DFT results

Calculations on calcium metatantalate (CaTa2O6) in P4/mmm (constrained to the SrTa2O6 lattice) with PBEsol (remark: without LO-TO splitting) yield a highest-frequency Γ mode without LO–TO splitting of 875 cm-1. Calculations on L21 ZrPd2Al ((001)-plane biaxial strain: +1%) with EAM (force field) (remark: without LO-TO splitting) yield a highest-frequency Γ mode without LO–TO splitting of 217 cm-1. With PBEsol, we obtain for yttrium monoaluminate (YAlO3) in Imma (-2% [100] uniaxial strain) (remark: without LO-TO splitting) a highest-frequency Γ mode without LO–TO splitting of 776 cm-1. Calculations on Be5 S1 Te4 in R3m ((10-10)-plane biaxial strain: +2%) with HSE06 (remark: without LO-TO splitting) yield a highest-frequency Γ mode without LO–TO splitting of 573 cm-1. With HSE06, we obtain for Ti3RePd2 in P4/mmm (on the lattice of Ti3ReNi2) (remark: without LO-TO splitting) a highest-frequency Γ mode without LO–TO splitting of 343 cm-1. Calculations on Cr2 Ga1 In1 O6 in Pm with HSE06 (remark: doubtful: the cells may differ in a second way, such as a distortion that only some of them made, so their differences needn't come from the stated change; without LO-TO splitting) yield a highest-frequency Γ mode without LO–TO splitting of 767 cm-1. With PBEsol, we obtain for Al1 Co3 in Fm-3m (remark: without LO-TO splitting) a highest-frequency Γ mode without LO–TO splitting of 360 cm-1. With r2SCAN, we obtain for Ge1 Ir4 Si1 in P4/mmm (constrained to the Ni4GeSi lattice) (remark: without LO-TO splitting) a highest-frequency Γ mode without LO–TO splitting of 552 cm-1.